Simulation summary

When the (110) surface of Cu7Ag (space group P4/mmm) is calculated with r²SCAN, the work function is 4.43 eV. We ran r²SCAN on a (111)-oriented Ho3Tl5 surface (space group #63) and found that its work function is 3.95 eV. When a (210)-oriented Gd3InN surface (space group #221) is calculated with r²SCAN, the work function is 3.10 eV. When a (211)-oriented Hf2In surface (space group #140) is calculated with r²SCAN, the work function is 4.20 eV. We ran r2SCAN+rVV10 on a (001)-oriented PtTe5 surface (space group #10) and found that its work function is 4.47 eV. When a (121)-oriented Gd3Pd4Si4 surface (space group #71) is calculated with r2SCAN+rVV10, the work function is 3.84 eV. When a (11-20)-oriented RbGa7 surface (space group #166) is calculated with r²SCAN, the work function is 3.71 eV. When a (221)-oriented L12 LuPt3 surface (space group #221) is calculated with r²SCAN, the work function is 4.37 eV.